DFT results

According to r2SCAN+rVV10, CsYTiS4 [P21/m] has a volume of 28 Å³ per atom.
According to r2SCAN+rVV10 shifted to the HSE06 gap, C10H9BrO5 [P-1] has a refractive index at long wavelengths of 1.79, an electronic permittivity of 3.19, a refractive index at 589 nm of 1.84, a birefringence at long wavelengths of 0.400, a birefringence at 589 nm of 0.466 and a Abbe number of 18.
According to r2SCAN, trigonal Y$_{2}$Pd$_{6}$Ge [P$\bar{3}$m1] has an absorption of a small sphere in water (400 to 700 nm) of 16 μm²/μm³ and an absorption of a small sphere in water (700 to 1350 nm) of 4.8 μm²/μm³.
According to r2SCAN, cubic TaNbMo$_{2}$ [Fm$\bar{3}$m] has a nearest neighbours (Nb–Mo) of 2.79 Å and a nearest neighbours (Ta–Mo) of 2.79 Å.